[rev-vdW-DF2] the reaction MeCpH* → (MeCp)* + H* on Ir(100), MeCpH: 1-methylcyclopentadiene (remark: not checked against measurements): reaction energy E_rxn, non-interacting separate adsorbates = -0.72 eV
[DFT (r2SCAN)] GaSb (F-43m) with Si replacing 1.56% of the Sb atoms (2.7×10²⁰ cm⁻³), periodic array of neutral dopants, at the undoped r2SCAN+rVV10 lattice, no spin-orbit coupling (remark: the same calculation in HSE06 missed its lab check): calculated E_g(charged) − E_g(neutral) for the undoped host with as many holes in jellium = 0.000 eV, optical bandgap increase of the undoped host with as many holes in a homogeneous neutralizing background = 0.308 eV, optical effective mass of the undoped host with the same number of holes in a jellium background = 0.305 m_e, unscreened plasma energy of the undoped host at the same hole concentration with a jellium background = 1.12 eV
[r2SCAN+rVV10] Ge(100)-(2×1):H (one H per dimer atom) with 0.8 O per nm² adsorbed, 1.28 nm² cell (remark: this method missed its lab check on level shifts): modification-induced vacuum level shift, measured against the potential deep inside the slab = 0.02 eV
[hybrid DFT (HSE06)] 3C-SiC (F-43m), missing carbon atom (VC), net spin 0 μB at charge +2 and 1 μB at charge +1 (remark: such energies were too low in their lab check): vertical optical transition energy for electron ionization at q = +1 = 1.09 eV, E_em for hole capture at q = +1 (vertical, if radiative) = 1.14 eV
[LAK on r2SCAN geometries] amorphous In-Ga-Zn-O (In:Ga:Zn = 2:1:1), O atom (bonded to 3 In and 1 Zn; 3.66 Å from the defect) at an O vacancy with one H 2.1 Å away (charge -1; as H on metal; the missing O was bonded to 2 In and 1 Ga; the metals nearest to the vacant site are Ga at 1.5 Å, In at 1.7 Å, In at 2.3 Å, Ga at 3.8 Å and In at 3.9 Å) (remark: such values missed their lab check; a learned potential made the glass; metals trap two of the electrons, and in HSE06 such forms are almost never as stable as charge +1; the sign means little, as η is near 1): ¹⁷O quadrupolar coupling constant C_Q = -2.88 MHz
[r2SCAN on HSE06 geometries] monoclinic ZrO2, silicon incorporated on the zirconium sublattice neighboring germanium incorporated on the zirconium sublattice (SiZr–GeZr), charge -1, spin 1/2, about C1 symmetry, nucleus: O with 3 Zr at 2.15 to 2.29 Å and 1 Ge at 2.36 Å, 2.36 Å from the atom with the most spin (remark: this charge is never the stable one; in a test radical the isotropic part was over 25% off the all-electron value): isotropic hyperfine interaction with the oxygen-17 nucleus = -60.2 MHz, anisotropic ¹⁷O hyperfine coupling constant b (A∥ = a + 2b) = -14.3 MHz
[hybrid DFT (HSE06)] GaAs, palladium incorporated on the gallium sublattice (PdGa), charge 0, spin 3/2, about Td symmetry, nucleus: Ga with 4 As at 2.45 Å, 8.01 Å from the atom with the most spin, mean of 12 alike (remark: the ground state is unsure; the isotropic part lacks core polarization): ⁶⁹Ga principal hyperfine coupling constant (smallest in magnitude) = 3.91 MHz, gallium-69 hyperfine parameter along the principal axis of second-strongest coupling = 3.94 MHz, principal value of A(⁶⁹Ga) with the greatest magnitude = 5.87 MHz
[r2SCAN+rVV10] cation-codoped polar orthorhombic Hf0.5Zr0.5O2 containing Sr (3.12% of cation sites) and W (3.12% of cation sites), stress-free, one quasi-random Hf15Zr15SrWO64 cell, uniform polarization reversal with the polar and spacer layers swapping roles: cell volume per cation at the saddle point = 33.98 Å3, calculated bandgap (at the transition state) = 3.2 eV
[HSE06 (partly with r2SCAN force constants) + T-matrix] GaN, silicon incorporated on the gallium sublattice (SiGa), charge +1 (remark: not checked against measurements; the defect's scattering is probably a little low; a charged defect's resonance can depend on the cell's size): lowest resonance frequency in phonon scattering from the phase shifts, including broad resonances = 7.5 THz
[DFT (r2SCAN)] Al3Ru2 (I4/mmm), interstitial boron atom (B(i)), most stable site, B next to 2 Al and 4 Ru: ħω_min of the three B normal modes (frozen host) = 72 meV, intermediate ħω of the three localized B modes in a rigid host lattice = 73 meV, energy of the highest of the three local vibrational modes of B in a frozen host lattice = 103 meV
[DFT (r2SCAN)] non-crystalline In-Ga oxide of metal composition In:Ga = 2:1, In atom (with a share of the trapped electrons; neighbours O at 2.20, 2.22, 2.27, 2.30 and 2.44 Å; nearest metal Ga at 2.93 Å; 2.07 Å from the defect) at an O vacancy (charge 0; the missing O was bonded to 1 In and 2 Ga; nearest metals Ga at 1.5 Å, In at 2.1 Å, Ga at 2.1 Å, In at 3.0 Å and In at 3.5 Å) (remark: not checked against measurements; a learned potential made the glass; with the core hole its sign may differ): In 1s binding energy shift in the initial-state approximation, relative to the In mean in the pristine film = 0.68 eV, initial-state In 1s core-level binding energy shift relative to the same atom in the defect-free structure = 0.24 eV
[rev-vdW-DF2//r2SCAN+rVV10] dimerized Si(100)-(2×1) with one terminal Si-H bond per dimer atom, etch step (*Si)2(*SiH)SiH + H(g) → (*Si)2SiH2 + *SiH (H• breaking the Si-Si dimer bond; doped with P; P in place of a subsurface Si, two bonds from the site), 1.18 nm² cell (remark: not checked against measurements; a state is metallic, and so sensitive to the k-mesh): ΔE_r for the best of the sites examined (separated reactants to product) = -2.08 eV
[rev-vdW-DF2] the reaction Rh(C2H4)2(Cp)* → Rh(C2H4)2* + (Cp)* on Rh(211) precovered with 7.9 O per nm², 1.78 nm² cell (remark: this method missed its lab check on clean surfaces' barriers; the layer rearranges into a higher form than its reference, and a lower one may exist; only an estimate, as no saddle converged; the top lies below the separated reactants or products): E_a,app (from the gas-phase reactant) = -1.07 eV
[DFT (r2SCAN)] 2H-WSe2, rhenium incorporated on the tungsten sublattice neighboring nitrogen incorporated on the selenium sublattice (ReW–NSe), 2H polytype, at the measured lattice, charge 0, Cs symmetry, local vibrational mode: the 2nd highest of 4: ν_harm = 571 cm-1, harmonic vibrational frequency with the defect's ¹⁴N replaced by ¹⁵N = 552 cm-1
[binary-encounter-Bethe (BEB) theory on G0W0 levels//ωB97X-D3(BJ)] gaseous Zr(NHMe)4, name: tetrakis(methylamido)zirconium (remark: not checked against measurements): ⟨σ_ion v⟩ for Maxwellian electrons at kT_e = 2 eV = 1.4e-15 m³/s, ⟨σ_ion v⟩ for Maxwellian electrons at kT_e = 3 eV = 8.7e-15 m³/s, ⟨σ_ion v⟩ for Maxwellian electrons at kT_e = 5 eV = 4.8e-14 m³/s, ⟨σ_ion v⟩ for Maxwellian electrons at kT_e = 10 eV = 2.2e-13 m³/s
[hybrid DFT (HSE06)] interstitial oxygen near the interface between amorphous ZrO2 and the underlying amorphous Al2O3, 4.3 Å into the amorphous ZrO2 from interface 1, bonded to 1 O + 2 Zr at charge +2, bonded to 3 Zr at charge -2 (remark: one site in one model; a metastable level; this method missed its lab check; includes rebonding): mass-weighted displacement ΔQ between charge states 0 and -1 = 10.7 amu^½ Å